With r2SCAN+rVV10, we obtain for pyridine adsorbed on Ge(100)-(2×1), with one Cl on each dimer atom (coverage 0.78 per nm², intact) (remark: a bond of the surface opens) a surface deformation energy of 1.98 eV, an adsorbate deformation energy of 0.06 eV, an interaction energy of the deformed adsorbate and surface of -2.60 eV and an E_ads,nl (nonlocal dispersion part of the adsorption energy) of -0.46 eV. With ωB97M-V//r2SCAN+rVV10, we obtain for p-toluidine adsorbed on a-SiO2 slab with 4.1 surface OH per nm² (1.45 nm² cell) (remark: not checked against measurements; one patch of a glass that a learned potential made; the slab has a lower form) a molecular adsorption energy (negative if bound) of -1.18 eV. Calculations on an ordered monolayer of the thiol C6H5F9S (R-SH → RS* + H*, R = 1H,1H,2H,2H-perfluorohexyl, H* on a surface anion) on bare (-111) surface of the monoclinic polymorph of HfO2 (2.29 molecules per nm², 1 per cell) with rev-vdW-DF2 (remark: not checked against measurements) yield a reaction energy per molecule relative to the uncoated surface and gas-phase molecules (negative = favorable) of -2.01 eV and a reaction energy per unit area relative to the uncoated surface and gas-phase molecules (negative = favorable) of -4.6 eV/nm². With ωB97M-V//ωB97X-D3(BJ), we obtain for the gas-phase dissociative ionization e⁻ + B(CH2SiMe3)Cl2 → B(CH2SiMe3)Cl⁺ + Cl + 2 e⁻ (remark: not checked against measurements) a minimum energy thermochemically required for the reaction at 0 K of 11.23 eV. With r2SCAN meta-GGA, we obtain for an O atom (bonded to 2 Ga and 1 Zn; to 3 Ga and 1 Zn without the defect; 1.90 Å from the defect) at an O vacancy (charge 0; the missing O was bonded to 3 Ga; nearest metals Ga at 1.5 Å, Ga at 1.6 Å, Ga at 2.2 Å, Ga at 3.4 Å and Ga at 3.7 Å) in amorphous Ga-Zn-O with Ga:Zn = 5:1 (remark: such values missed their lab check; a learned potential made the glass) a C_Q(¹⁷O) of 5.30 MHz and an electric field gradient asymmetry parameter of 0.32. Calculations on Si incorporated on the Al sublattice in zincblende aluminum phosphide with DD-RSH-CAM (remark: a further charge may be stable; this method missed its lab check) yield a most positive stable charge of 1 e and a lowest value of q among the stable charge states of 0.00 e. With B2GP-PLYP-D3(BJ)//ωB97X-D3(BJ), we obtain for the gas-phase dissociative ionization e⁻ + ReO(NMe2) → ReO + NMe2⁺ + 2 e⁻ (remark: not checked against measurements; a ground state's spin is unsure; lacks the spin-orbit correction; the ion is taken intact, though it has a lower isomer) a minimum energy thermochemically required for the reaction at 0 K of 12.92 eV. Calculations on an interstitial Cu atom in zincblende Si0.5Ge0.5 (an ordered alloy, charge 0, spin 1/2, about Td symmetry, nucleus: Ge with 4 Si at 2.40 Å, 4.81 Å from the atom with the most spin, mean of 4 alike) with HSE06 hybrid DFT (remark: probably depends on the cell's size) yield a spin density integrated over the atom's Voronoi cell of 0.002 electrons, a Ns↑ − Ns↓ in the atom's PAW sphere of 0.002 electrons and a local p-channel spin population (PAW-sphere projection) of -0.001 electrons. With LAK on r2SCAN geometries, we obtain for an O atom (bonded to 2 In, 1 Ga and 1 Zn; 3.06 Å from the defect) at an O vacancy (charge +2; the missing O was bonded to 1 In, 1 Ga and 2 Zn; nearest metals Zn at 2.1 Å, Zn at 2.1 Å, In at 2.4 Å, Ga at 2.6 Å and In at 3.0 Å) in a-In–Ga–Zn–O with cation ratio In:Ga:Zn = 2:1:3 (remark: such values missed their lab check; a learned potential made the glass) a C_Q(¹⁷O) of 2.83 MHz. With r2SCAN+rVV10 on rescaled rev-vdW-DF2 geometries, we obtain for a single Ga_Si defect 4.4 Å beneath the Si-terminated t-MoSi2(112) surface (remark: the same calculation in rev-vdW-DF2 missed its lab check on pure metals) a substitutional impurity formation energy (μ_Ga set by gaseous GaH3 minus 3/2 H2, μ_Si by bulk solid Si) of -0.99 eV. With r2SCAN meta-GGA, we obtain for the complex formed by an interstitial H atom and an interstitial H atom in 4H-silicon carbide (4H polytype, charge 0, C3v symmetry, local vibrational mode: the highest of 3, mainly a stretch of H-H) a fraction of the mode's kinetic energy on one of the two H atoms of the defect of 0.52, a fraction of the mode's kinetic energy on the other of the two defect H atoms of 0.48 and an inclination to the c axis of the motion of one atom of the defect's hydrogen pair of 1 degrees. With rev-vdW-DF2, we obtain for the reaction cyclo[C(CH2CH3)CH2CH2CH2CH]* → cyclo[C(CH2CH3)CH2CH2CHCH]* + H* on Al/Ir-terminated IrAl(110) (remark: not checked against measurements) a reaction energy at infinite separation of the adsorbed species of -0.22 eV.